DFT results

At the rev-vdW-DF2 level, a (100) surface slab of La2Pd2Sn (about 12 Å thick (on the ordered crystal's own axes)) shows a work function of 2.85 eV. At the rev-vdW-DF2 level, 6R-tantalum diselenide shows a density of states within about 0.4 eV of the Fermi level of 0.558 states/eV per atom. At the r2SCAN level, the (1 1 0) face of tetragonal NiAu4Zn3 (P4/mmm) (11.1 Å film) shows a surface energy of 0.98 J/m². According to r2SCAN, the (10-11) face of rhombohedral Pd3Sn4 (R-3m) (3.7 Å film) has a surface energy of 0.76 J/m². At the r²SCAN-L level, the (1 1 0) face of cubic TiVCrMn (F-43m) (8.2 Å film) shows a density of states within about 0.2 eV of the Fermi level of 1.305 states/eV per atom. According to HSE06, a neutral missing C atom (VC) in orthorhombic Co2HfCSi (Cmcm) (30-atom cell) has a density of states within about 0.4 eV of the Fermi level of 0.427 states/eV per atom. At the PBEsol level, orthorhombic Ti2CoNiSi2 (Pmc2_1) shows a computed band gap of 0.00 eV. According to HSE06, HfScNbB6 (P-6m2) has a computed band gap of 0.00 eV. At the PET-OMat-S (machine-learned potential) level, a Pb substitutional on Sn (PbSn) (site 2 of 2) in cubic SnF3 (Fm-3m) (1 in 8) shows a substitution energy of -0.41 eV. According to HSEsol+SOC, tetragonal Au2AgIn (I-4m2) has a computed band gap of 0.00 eV. According to TASK, orthorhombic HfCoSi2 (Cmcm) has a computed band gap of 0.00 eV. At the r2SCAN level, a neutral H interstitial defect (H_i) in hexagonal NbWIr6 (P-6m2) (24-atom cell) shows a largest shift of a host atom of 0.077 Å. According to HSE06, Ni6AuAg3In2 (P3m1) has a density of states within about 0.4 eV of the Fermi level of 0.530 states/eV per atom. At the r2SCAN level, the (1 0 0) face of tetragonal CaRh2Al2 (P4/nmm) (6.4 Å film) shows a mean distance to the nearest neighbour of 2.539 Å, a distance between the film's outermost nuclei of 4.335 Å and a shortest distance between two atoms of 2.378 Å. According to HSE12, the (11-20) face of trigonal LaCuS2 (P3m1) (8.1 Å film) has a computed band gap of 2.89 eV. According to r2SCAN, a neutral In-on-Sb antisite defect (InSb) (next to 3 Ga and 1 In) in rhombohedral InGa3AsSb3 (R3m) (32-atom cell, from the pure elements) has a defect formation energy of 1.39 eV. At the HSE06+D3(BJ) level, monoclinic Pd3NiSe8 (C2/m) shows a density of states within about 0.4 eV of the Fermi level of 0.297 states/eV per atom. According to PET-MAD-S 1.6 (machine-learned potential), hexagonal Zr2TiNbN4 (P-6m2) has an energy of formation of -1.78 eV per atom. According to PBEsol, cubic MnNi3Se4 (P-43m) has a volume of 18.3 Å³ per atom. At the PBEsol level, a neutral Se-on-Ga antisite defect (SeGa) in a sheet of Ni5GaSe2 (32-atom cell) shows a work function of 4.55 eV. At the HSE06 level, a neutral Sn vacancy in SnGe5 (Pmm2) (24-atom cell, Sn-rich) (remark: doubtful: it includes the strain energy of another functional's geometry) shows a defect formation energy of 2.88 eV. According to LDA, the (1 0 0) face of monoclinic Cu7Al3 (C2/m) (6.4 Å film) (remark: doubtful) has a density of states within about 0.2 eV of the Fermi level of 0.430 states/eV per atom. According to HSE06, a neutral missing Y atom (VY) (site 1 of 2) in tetragonal Y8Sn5Bi (I-4) (28-atom cell) has a density of states within about 0.4 eV of the Fermi level of 0.252 states/eV per atom. According to r²SCANh, triclinic In5AlAs2P4 (P1) has a computed band gap of 1.67 eV.